| Compound | Case | Theory | Remark | Lower limit of log10 of the uptake rate on oxidised Mo over that on SiO2 at 150 °C | Lower limit of log10 of the uptake rate on oxidised Mo over that on SiO2 at 250 °C | Lower limit of log10 of the uptake rate on oxidised Mo over that on SiO2 at 350 °C | log10 of the oxidized-Mo/SiO2 uptake rate ratio, upper limit, at 150 °C | log10 of the oxidized-Mo/SiO2 uptake rate ratio, upper limit, at 250 °C | log10 of the oxidized-Mo/SiO2 uptake rate ratio, upper limit, at 350 °C |
|---|---|---|---|---|---|---|---|---|---|
| native molybdenum oxide, modeled as amorphous MoO3 with 4.1 OH groups per nm², compared with amorphous SiO2 with 4.1 OH groups per nm² | initial uptake of (1-ethyl-1,4-cyclohexadiene)(ethylbenzene)ruthenium with no inhibitor, precursor partial pressure 10 Pa | transition-state theory on rev-vdW-DF2//r2SCAN+rVV10 (no better than guessing on published processes) | this method missed its lab check on sticking probabilities; first steps on ideal surfaces, not a film's selectivity; one patch of a glass that a learned potential made; the limits are for a further step that takes 1 s or no time; the reference surface relaxed to a lower form; the slab has a lower form; this approach missed its lab check on selectivity; uptake on SiO2 is rough; uptake on oxidised Mo may be too high | 0.5 | 0.9 | 0.9 | 6.6 | 8.7 | 8.1 |